Ge9Si7 in P3m1, In substituting for Ge (site 6 of 9), 1 in 27 | optB88-vdW (remark: doubtful: it includes the strain energy of another functional's geometry) | substitution energy: 1.00 eV
PdTiMg in #129, Ta on the Ti site (Ta_Ti), on 1 of 8 sublattice sites | MACE-MPA-0 (machine-learned potential) (remark: doubtful: it relaxed to a cell whose proportions differ from the given one's by over 8%) | substitution energy: 0.38 eV
V2U in #227, La on the U site (La_U), on 1 of 8 sublattice sites | PBEsol+SOC | substitution energy: 1.40 eV
calcium iridate in #182, Rh on the Ir site (Rh_Ir), on 1 of 6 sublattice sites | LDA (remark: doubtful: it includes the strain energy of another functional's geometry) | substitution energy: -0.40 eV
Ta3MnSe8 in Imm2, P substituting for Se (site 4 of 4), 1 in 16 | rVV10 (remark: not the ground state) | substitution energy: 0.48 eV
CuSr in #62, Hf on the Sr site (Hf_Sr) (7-fold site), on 1 of 16 sublattice sites | r2SCAN+D3(BJ) | substitution energy: 1.35 eV
TiAuAl in I4mm, Si substituting for Al, 1 in 9 | PBEsol | substitution energy: 0.15 eV
L12 SnNi3 in #221, Zr on the Ni site (Zr_Ni), on 1 of 24 sublattice sites | PET-OMat-S (machine-learned potential) | substitution energy: -0.11 eV